With DFT (PBEsol), we obtain for Ga substituting for Zn (site 2 of 2) in HgCdZn2S4 (P3m1) (1 in 8) a cell parameter a of 3.960 Å, a c-axis lattice parameter of 13.13 Å, a mean dopant–neighbour distance over the 4 closest atoms of 2.393 Å and a relative variation of the volume per atom of 1.349 %.
Calculations on Cu incorporated on the Au sublattice (Cu_Au) in AuCoSi2 (Pmn21) (doped with 12.5% copper) with DFT (PBEsol) yield a cell parameter a of 3.446 Å, a b lattice parameter of 5.418 Å, a c-axis lattice parameter of 5.831 Å, a mean dopant–neighbour distance over the 10 closest atoms of 2.538 Å and a relative variation of the volume per atom of -1.490 %.
With rev-vdW-DF2, we obtain for 2H-Te2W (P63/mmc) a cell parameter a of 3.550 Å, a c-axis lattice parameter of 14.12 Å, a ρ of 9.466 g/cm³, a mean nearest-neighbor separation of 2.743 Å and an average interlayer distance d of 7.058 Å. Experimentally, Te2W (Pmn21) has a density of 9.43 g/cm³.
With DFT (PBEsol), we obtain for Si incorporated on the Al sublattice (Si_Al) (site 1 of 2) in AlAs3Ga2 (P1) (substituted fraction x = 1/4) a cell parameter a of 4.043 Å, a b lattice parameter of 6.966 Å, a c-axis lattice parameter of 10.64 Å, a mean dopant–neighbour distance over the 4 closest atoms of 2.418 Å and a relative variation of the volume per atom of 0.366 %.
Calculations on C substituting for N (site 7 of 7) in V2W5N7 (Amm2) (14.3% C) with DFT (PBE) yield a cell parameter a of 2.810 Å, a b lattice parameter of 2.863 Å, a c-axis lattice parameter of 34.49 Å, a mean dopant–neighbour distance over the 6 closest atoms of 2.181 Å and a relative variation of the volume per atom of 0.202 %.
With DFT (PBEsol), we obtain for Ta2WCN2 (Pm) a cell parameter a of 2.925 Å, a b lattice parameter of 2.856 Å, a c-axis lattice parameter of 7.722 Å, a ρ of 15.36 g/cm³, a mean nearest-neighbor separation of 2.207 Å and an average bond length from W to its 6 closest atoms of 2.203 Å.
Calculations on Sn substituting for P (site 4 of 5) in In6P5Sb (P1) (1 in 15) with DFT (PBEsol) yield a cell parameter a of 4.242 Å, a b lattice parameter of 8.539 Å, a c-axis lattice parameter of 9.520 Å, a mean dopant–neighbour distance over the 4 closest atoms of 2.730 Å and a relative variation of the volume per atom of 1.585 %.
Calculations on HfO8TiZr2 (I-4) with DFT (PBEsol) yield a cell parameter a of 5.013 Å, a c-axis lattice parameter of 10.38 Å, a ρ of 6.837 g/cm³, a mean nearest-neighbor separation of 1.974 Å and an average bond length from Zr to its 4 closest atoms of 2.119 Å.
Calculations on Sb substituting for Si (next to 5 Pd and 4 Pt) in Pt2Pd4Si3 (Amm2) (16.7% Sb) with DFT (r2SCAN) yield a cell parameter a of 3.698 Å, a b lattice parameter of 11.39 Å, a c-axis lattice parameter of 6.448 Å, a mean dopant–neighbour distance over the 9 closest atoms of 2.647 Å and a relative variation of the volume per atom of 5.056 %.
Calculations on Sb incorporated on the Mg sublattice (Sb_Mg) in MgO4SiZn (Imma) (substituted fraction x = 1/4) with DFT (PBEsol) yield a cell parameter a of 5.603 Å, a b lattice parameter of 6.028 Å, a c-axis lattice parameter of 8.549 Å, a mean dopant–neighbour distance over the 4 closest atoms of 2.176 Å and a relative variation of the volume per atom of 4.568 %.
Calculations on ordered Sn0.25Si0.75O2 (Immm) with DFT (PBE) yield a cell parameter a of 5.688 Å, a b lattice parameter of 6.115 Å and a c-axis lattice parameter of 6.329 Å.
Calculations on a sheet of SnPt2S6 with DFT (r2SCAN) yield a cell parameter a of 3.584 Å, a b lattice parameter of 18.53 Å and a vertical distance between the top and bottom atoms of 2.813 Å.
With DFT (r2SCAN), we obtain for P incorporated on the O sublattice (P_O) (next to 2 Ti) in Ba2NbO6Ti (Cmmm) (substituted fraction x = 1/18) a cell parameter a of 8.138 Å, a b lattice parameter of 8.131 Å, a c-axis lattice parameter of 4.191 Å, a mean dopant–neighbour distance over the 2 closest atoms of 2.283 Å and a relative variation of the volume per atom of 4.335 %.
With rVV10, we obtain for ordered GeS0.5Se0.5 (P21/m) a cell parameter a of 4.488 Å, a b lattice parameter of 3.834 Å, a c-axis lattice parameter of 10.99 Å, a ρ of 4.502 g/cm³, a mean nearest-neighbor separation of 2.520 Å and a conventional unit cell angle β of 90.78 deg.
Calculations on Sn incorporated on the Ti sublattice (Sn_Ti) in BrPTi (Pmmn) (substituted fraction x = 1/8) with PBE+D3(BJ) yield a cell parameter a of 3.560 Å, a b lattice parameter of 4.894 Å and a mean dopant–neighbour distance over the 6 closest atoms of 2.629 Å.
With DFT (PBEsol), we obtain for Fe incorporated on the Co sublattice (Fe_Co) in CoNiPd2 (Pmm2) (doped with 12.5% iron) a cell parameter a of 2.639 Å, a b lattice parameter of 3.602 Å, a c-axis lattice parameter of 5.348 Å, a mean dopant–neighbour distance over the 12 closest atoms of 2.601 Å and a relative variation of the volume per atom of 0.239 %.